Computed values

HSE06 ΔSCF on r²SCAN geometries run on amorphous InGaZnO4 with a low mass density of 5.53 g cm⁻³, O atom (neighbours Ga at 1.83 Å (which has 4 O), Zn at 1.93 Å (4 O), Zn at 1.94 Å (4 O); 2.43 Å from the defect) at interstitial H (charge -1; as H on metal; nearest metals Ga at 1.6 Å, In at 2.5 Å, In at 2.5 Å, Zn at 2.6 Å and Ga at 2.6 Å) (remark: not checked against measurements; a learned potential made the glass; usually not the lowest form at this charge; without the cell's charged background, about 0.2 eV higher per unit of positive charge) finished: O 1s core-level binding energy shift relative to the O average in the defect-free film = -0.68 eV